Simulation summary

* rutile RuO₂: vdW-DF3-opt2 spin magnetic moment μS on the ruthenium atom 0.00 Bohr magnetons